Computed values

[DFT (PBE)] orthorhombic Ge2HfO8Si in Cmm2, No. 35 (remark: doubtful: it includes the strain energy of another functional's geometry): E_form = -2.23 eV per atom
[MACE-MPA-0 (machine-learned potential)] trigonal Be3S2Se2Zn in P3m1, No. 156: E_form = -0.85 eV per atom
[MACE-MPA-0 (machine-learned potential)] tetragonal ordered BaZr0.5Hf0.5O3 in P4/mmm, No. 123, started as P4/mmm: E_form = -3.45 eV per atom
[vdW-DF-C09] rhombohedral LiOSbSe in R3m, No. 160: E_form = -1.04 eV per atom
[r2SCAN+rVV10] monoclinic AsNiO6V in Cc, No. 9 (remark: doubtful: it includes the strain energy of another functional's geometry): E_form = -1.77 eV per atom
[DFT (PBE)] orthorhombic Al4As3N in Amm2, No. 38: E_form = -0.48 eV per atom
[DFT (PBE)] Pb4S2SeTe in P2/m: E_form = -0.50 eV per atom
[MACE-MPA-0 (machine-learned potential)] Na2Hg2CSe in P-6m2: E_form = 0.42 eV per atom
[optB88-vdW] K3NaSe2O6 in P-3 (remark: doubtful: it includes the strain energy of another functional's geometry): E_form = -1.66 eV per atom
[AM05] trigonal FeNiO2 in P3m1, No. 156 (remark: doubtful: it includes the strain energy of another functional's geometry): E_form = -0.63 eV per atom
[r2SCAN meta-GGA] SrSc2ZrO6 in Pmc21 (remark: doubtful: it includes the strain energy of another functional's geometry): E_form = -3.63 eV per atom
[r2SCAN meta-GGA] orthorhombic ordered SrZr0.5Ti0.5O3 in Amm2, No. 38, started as Cm: E_form = -3.49 eV per atom
[r2SCAN meta-GGA] rhombohedral Br3Cs2HfI3 in R3m, No. 160: E_form = -1.83 eV per atom
[SevenNet-0 (machine-learned potential)] Zn4GeSiO8 in I-4: E_form = -1.82 eV per atom
[r2SCAN meta-GGA] GeSiCSn in Pmn21 (remark: doubtful: it includes the strain energy of another functional's geometry): E_form = 0.24 eV per atom
[SevenNet-0 (machine-learned potential)] Cu2NF in P-4m2: E_form = -0.14 eV per atom
[DFT (PBE)] tetragonal Au2I6LiSb in P4/m, No. 83: E_form = -0.11 eV per atom
[rSCAN] B4N3P in Imm2 (remark: doubtful: it includes the strain energy of another functional's geometry): E_form = -0.61 eV per atom
[DFT (PBEsol)] LuCo3Ag2 in P6/mmm: E_form = 0.10 eV per atom
[PET-OMat-S (machine-learned potential)] ZrTiNb2Si4 in Pmm2: E_form = -0.45 eV per atom
[PBE+D3(BJ)] trigonal ordered GaTe0.25Se0.5S0.25 in P3m1, No. 156: E_form = -0.50 eV per atom
[DFT (PBE)] rhombohedral ordered In0.75Ga0.25Sb in R3m, No. 160 (remark: doubtful: it includes the strain energy of another functional's geometry): E_form = -0.11 eV per atom
[DFT (PBEsol)] trigonal Fe8Ni3Pt in P-3m1, No. 164: E_form = 0.09 eV per atom
[DFT (PBEsol)] tetragonal AgSe2Tl in I-4m2, No. 119: E_form = 0.02 eV per atom
[DFT (PBE)] InLiO in P4/mmm: E_form = -1.12 eV per atom
[DFT (PBE)] monoclinic GeSSe in Cc, No. 9: E_form = -0.29 eV per atom
[MACE-MPA-0 (machine-learned potential)] orthorhombic ordered CsSn0.5Ge0.5Br1.5Cl1.5 in Pmmm, No. 47: E_form = -1.42 eV per atom
[MACE-MPA-0 (machine-learned potential)] orthorhombic CuIn in Imma, No. 74: E_form = 0.10 eV per atom
[MACE-MPA-0 (machine-learned potential)] CdMg3O4 in P-4m2: E_form = -2.33 eV per atom
[SevenNet-l3i5 (machine-learned potential)] tetragonal FeMn2Ni in P4/mmm, No. 123 (remark: not the ground state; doubtful: it relaxed to a cell whose proportions differ from the given one's by over 8%): E_form = 0.07 eV per atom
[PBE+U] MgCuCrO4 in Pnma: E_form = -1.90 eV per atom
[DFT (PBE)] hexagonal Co6MgSi6 in P6/mmm, No. 191 (remark: doubtful: it includes the strain energy of another functional's geometry): E_form = -0.34 eV per atom